Compound & Symmetry & System & Functional & Remark & Result \\
\hline
Cs2NaRhF6 & Fm-3m & - & GGA-PBEsol & without LO-TO splitting & highest zone-center phonon 510 cm⁻¹ \\
Ga3Bi3TeSe5 & Cm, monoclinic & - & GW (G₀W₀@HSE06) & - & theoretical band gap 0.33 eV \\
Cd2Zn2S3Se & R3m & - & SCAN+rVV10 & - & theoretical smallest direct gap 1.557 eV \\
WS3 & P4/ncc & - & LDA & doubtful: it includes the strain energy of another functional's geometry & formation energy -0.46 eV per atom \\
ordered In0.8Al0.2N & R3m, rhombohedral & -3% uniaxial strain parallel to [1-100] & GGA-PBEsol & - & theoretical band gap 0.00 eV \\
KLaS2 & R-3m, rhombohedral & +1.5% uniaxial strain parallel to [1-100] & revTPSS & - & energy relative to the unstrained cell 1.325 meV/atom; uniaxial stress, positive in tension 1.007 GPa \\
Sc2AlN3 & I4/mmm, tetragonal & - & GW (G₀W₀@r2SCAN) & - & theoretical smallest direct gap 1.554 eV \\
TmBi2O4Br & P4/mmm & +1.5% biaxial strain in the (001) plane & PBEsol+U & doubtful: the cells may be in different spin or electronic states, so their differences needn't come from the stated change & energy relative to the unstrained cell -128.2 meV/atom \\
Mn2RhB2 & Cmmm, orthorhombic & [010], [001] shear strain component = +4.5% & vdW-DF-cx & - & magnetic moment 1.10 μB per atom \\
MgRh2NiC & P4/mmm, tetragonal & under biaxial strain of -1.6% in the (110) plane & r²SCAN & - & density of states within about 0.2 eV of the Fermi level 0.234 states/eV per atom; energy relative to the unstrained cell 7.147 meV/atom; mean in-plane stress, positive in tension -5.922 GPa \\
Cu2ZnGeSe2S2 & C2, monoclinic & - & r2SCAN+rVV10 & - & volume 19.8 Å³ per atom \\
BaPtN & P42/mmc, tetragonal & - & MACE-MPA-0 (machine-learned potential) & - & bulk modulus 75 GPa \\
NiSnO3 & R-3, rhombohedral & uniaxial strain ∥ [11-20]: -2.25%, transverse dimensions constant & HSE & - & largest spin moment on one atom 1.748 μB; energy relative to the unstrained cell 5.853 meV/atom; uniaxial stress, positive in tension -7.599 GPa \\
Nb3C2 & C2/m & - & PET-MAD-S 1.6 (machine-learned potential) & - & bulk modulus 219 GPa \\
SrPd2SiAs & I4mm, tetragonal & - & GGA-PBEsol & - & volume 18.5 Å³ per atom \\
CaPN & P21/m, monoclinic & - & GGA-PBEsol & - & density 2.896 g/cm³; mean distance to the nearest neighbour 1.868 Å; lattice constant a 5.034 Å; lattice constant b 3.650 Å; lattice constant c 5.410 Å; β of the conventional cell 101.0 ° \\